Ru (P63/mmc), in tension along [2-1-13], other stresses relaxed; r²SCAN; volume change (at 1% tensile strain) 0.5 %; volume change (at 2.5% tensile strain) 1.3 %; volume change (at 5% tensile strain) 2.5 %
*HCOOH → *HCOO + *H on CH2CHCH2*-precovered Ir(111), 2.9 CH2CHCH2* nm⁻², 1.03 nm² cell; optB88-vdW//rev-vdW-DF2 (remark: not checked against measurements); reaction energy (each species adsorbed separately) -0.69 eV
*SiH3N(CH3)2 decomposition to *N(CH3)2 + *SiH3 over the Si-terminated (10-12) facet of TaSi2 already covered by 7.9 Cl adatoms per nm², 1.53 nm² cell; optB88-vdW//rev-vdW-DF2 (remark: the same calculation in rev-vdW-DF2 missed its lab check on clean surfaces' barriers; the layer has a lower arrangement that the search missed; the surface itself rearranges; the layer rearranges into a higher form than its reference, and a lower one may exist; may include a further rebuilding of the surface); energy of the transition state less that on the clean surface, both relative to the gas 1.23 eV
low-density amorphous structure of InGaZnO4 at 5.24 grams per cubic centimetre, metal atom (of those within 4 Å) whose 1s level changes most at an O vacancy (charge +2); HSE06 ΔSCF on r²SCAN geometries (remark: not checked against measurements; a learned potential made the glass; without the cell's charged background, about 0.2 eV higher per unit of positive charge; some sites include a lasting rearrangement of the glass); core-level Ga 2p binding-energy shift (relative to its element's mean in the defect-free film, mean over 8 sites where that is Ga) 0.55 eV; core-level Ga 2p binding-energy shift (relative to its element's mean in the defect-free film, lowest of 8 sites where that is Ga) -0.59 eV; core-level Ga 2p binding-energy shift (relative to its element's mean in the defect-free film, highest of 8 sites where that is Ga) 1.79 eV
CH2N(CH2)CH2(ads) → CH2N(CH)CH2(ads) + H(ads) on the Pt(111) surface; optB88-vdW//rev-vdW-DF2 (remark: not checked against measurements); reaction energy (each species adsorbed separately) 1.02 eV
bare (001) surface of C54-TiSi2, F atom (bonded to Si) of intact adsorbed SiF2, coverage 0.64 per nm²; r²SCAN on r²SCAN+rVV10 geometries (remark: the thin slab distorts; the surface is metastable, as it has a lower form; a bond of the surface opens); Bader charge of F (ground state) -0.86 e; Bader charge of F (with the core hole, counting its charge) -0.09 e; adsorbate's gain of Bader electrons with the core hole (which overstates the charge transfer) 0.90
breaking of the Ge-Si bond in a cluster model of SiGe, Ge(OH)3-SiH3, on reaction with NH2O⁻ in the aqueous phase, 3 further explicit waters, etchant at 1 mol/L, associative path; PBE0-D3(BJ)/SMD//B3LYP-D4 (remark: this method missed its lab check; the change with temperature is unreliable; B3LYP-D4 and ωB97M-V disagree, so the saddle may be misplaced; ωB97M-V's barriers for Ge and SiGe are far above those from measured etch rates); log10 of the Eyring rate per bond in s⁻¹ (80 °C, 1 mol/L of etchant) -3.0
amorphous ternary oxide containing gallium and zinc in a mole ratio of 1 to 5, Ga atom (neighbours O at 1.79, 1.86 and 1.90 Å; H at 1.59 Å; nearest metal Zn at 3.00 Å; 1.59 Å from the defect) at an O vacancy holding one H (charge -1; as H on metal; the missing O was bonded to 1 Ga and 3 Zn; nearest metals Ga at 1.7 Å, Zn at 1.8 Å, Zn at 2.3 Å, Zn at 2.6 Å and Zn at 3.1 Å); r²SCAN (remark: not checked against measurements; a learned potential made the glass; it may ionize in a larger cell; metals trap two of the electrons, and in HSE06 such forms are almost never as stable as charge +1; without the cell's charged background, about 0.2 eV higher per unit of positive charge; with the core hole its sign may differ); initial-state Ga 1s binding-energy shift (relative to its element's mean in the defect-free film) 0.06 eV; initial-state Ga 1s binding-energy shift (relative to the same atom without the defect) 0.02 eV
reaction Al(CH3CH(CH2)CH3)2Cl* → Al(CH3CH(CH2)CH3)Cl* + CH3CH(CH2)CH3* on Al/Cu-terminated θ-CuAl2(101); harmonic transition-state theory on optB88-vdW//rev-vdW-DF2 (remark: the same calculation in rev-vdW-DF2 missed its lab check on barriers); log10 of the forward rate constant in s⁻¹ (200 °C) 8.0; log10 of the forward rate constant in s⁻¹ (300 °C) 8.8; log10 of the forward rate constant in s⁻¹ (400 °C) 9.3; log10 of the backward rate constant in s⁻¹ (300 °C, per site at unit coverages) 8.3; log10 of the reaction probability per collision from the gas (300 °C) 0.0
Mo3Al (#223), vacancy-mediated migration of Ca, on Mo's site, paired with a vacancy of Mo; r²SCAN (remark: this method missed its lab check; an upper bound); activation energy of diffusion at a fixed vacancy concentration 2.71 eV
H3O⁺-mediated hydrolysis of the Si–O bond of Si(OH)2F-OH in water, 3 further explicit waters, etchant at 1 mol/L, associative path; DLPNO-CCSD(T)/CBS//B3LYP-D4 plus ωB97M-V/SMD solvation (remark: this method missed its lab check; probably too high, as the hydronium must stay beside the bond); Gibbs energy barrier at 25 °C (largest rise from the reactants or any minimum reached first) 68.2 kJ/mol; log10 of the Eyring rate per bond in s⁻¹ (25 °C, 1 mol/L of etchant) 0.8
antipolar orthorhombic Pbca HfO2 with cation fractions of 3.12% magnesium and 3.12% tungsten, stress-free, one quasi-random Hf30MgWO64 cell; GGA-PBEsol (remark: not checked against measurements); calculated band gap (counting any defect levels) 2.5 eV
Si vacancy with added 3 H near the interface of Si4O5N2 on Si(001), 3.4 Å into the Si from interface 1; HSE (remark: one site in one model); net spin moment (charge state 0) 1 μB; largest Hirshfeld spin of one atom, on Si (charge state 0) 0.52 μB
H-terminated Si(100)-(2×1) (one H per dimer atom), etch step (*Si)2(*SiH)SiH + F2(g) → (*Si)(*SiH)SiHF + *SiF (F2 breaking the Si-Si back bond; doped with As; As in place of a subsurface Si, two bonds from the site), 1.18 nm² cell; rev-vdW-DF2//r²SCAN+rVV10 (remark: not checked against measurements; a state is metallic, and so sensitive to the k-mesh); reaction energy (from the separated reactants to the product, at the best site found) -6.56 eV
amorphous ternary oxide containing indium and gallium in a mole ratio of 2 to 1, Ga atom (bonded to 4 O; 2.96 Å from the defect) at an O vacancy holding two H (charge 0; as two H on metals; the missing O was bonded to 2 In and 2 Ga; nearest metals Ga at 2.0 Å, Ga at 2.0 Å, In at 2.6 Å, In at 2.6 Å and Ga at 3.5 Å); HSE06 on r²SCAN geometries (remark: such values missed their lab check; a learned potential made the glass); quadrupole coupling C_Q of ⁷¹Ga 24.0 MHz
α-cristobalite SiO2(101) with 4.9 single silanols per nm², band of the bend of NH bonded to Mo and N (the lower in wavenumber of 2 such; one mode per cell) at the reacting site after the step O-MoCl4* + N2H4 → O-MoCl3(NHNH2)* + HCl (earlier: MoCl5 binds at O-H and loses Cl as HCl), 1.6 nm² cell; GGA-PBEsol (remark: not checked against measurements; the product may have lower forms); infrared intensity (per cell, field normal to the surface) 26 km/mol
gas-phase abstraction Rh(Me-amd)(CO)2 + NH2 → Rh(CH3NC(CH2)NCH3)(CO)2 + NH3, Me-amd: N,N'-dimethylacetamidinate; transition-state theory with Eckart tunneling on ωB97M-V//ωB97X-D3(BJ) (remark: not checked against measurements); log10 of the rate constant in cm³ molecule⁻¹ s⁻¹ (100 °C, high-pressure limit) -17.1; log10 of the rate constant in cm³ molecule⁻¹ s⁻¹ (200 °C, high-pressure limit) -16.5; log10 of the rate constant in cm³ molecule⁻¹ s⁻¹ (300 °C, high-pressure limit) -16.0; log10 of the rate constant in cm³ molecule⁻¹ s⁻¹ (400 °C, high-pressure limit) -15.5
additional He atom in a-WN, in one cell, at the most stable site, with nearby atoms N 2.18, N 2.20, N 2.40, W 2.68, W 2.81, W 2.93, W 3.00, W 3.01, W 3.07, W 3.10, W 3.28, W 3.40 Å away, without zero-point energy; r²SCAN (remark: not checked against measurements; a learned potential made the glass); solution energy at the most stable site (per atom, from He gas) 0.85 eV
bare Cu(100), ordered monolayer of the thiol C6HF5S (R-SH → RS* + ½ H2, R = pentafluorophenyl), 2.63 molecules per nm², 1 per cell; r²SCAN+rVV10 on rev-vdW-DF2 geometries (remark: not checked against measurements); work function of the uncoated surface 4.66 eV
TiAl (titanium monoaluminide) (#123), free-standing wire, 1.14 nm across and running along [110],, indices of the four-atom cell, 18 atoms per repeat, as Al9Ti9; PBEsol on rescaled r²SCAN geometries; density of states at the Fermi level 0.972 states/(eV atom)
reaction Mo(cyclo[CCHCHCHCH])(Cp)* → Mo(Cp)* + cyclo[CCHCHCHCH]* on Si-terminated Mo5Si3(110); rev-vdW-DF2 (remark: this method puts whole depositions too far uphill); reaction energy (each species adsorbed separately) -0.04 eV
In-Ga-Zn oxide (amorphous, 10:1:1 metal atomic ratio), O atom (bonded to 4 In at 2.05 to 2.28 Å), defect-free, quenched sample 7; r²SCAN (remark: such values missed their lab check; a learned potential made the glass); quadrupole coupling C_Q of ¹⁷O -3.19 MHz; field-gradient asymmetry η 0.31
polar orthorhombic (Pca21) Hf0.5Zr0.5O2 with Mg on 6.25% of the cation sites and compensating vacancies on 3.12% of the O sites, clamped to the polar phase's (001) plane at 0% biaxial strain, in its own lowest orientation, one quasi-random Hf15Zr15Mg2O62 cell; r²SCAN+rVV10; mean Bader charge of Mg 1.77 e; mean Bader charge of Hf 2.72 e; mean Bader charge of Zr 2.69 e; mean Bader charge of O -1.37 e
intermediate in the aqueous cleavage of the Si-C bond of SiF3-CH2SiH3 (a cluster model of SiC or SiCO) by two HF, 3 further explicit waters, etchant at 1 mol/L, its parts already together, associative path; at this point: adduct; B3LYP-D4/C-PCM; Si-C distance (bond to the leaving group) 1.853 Å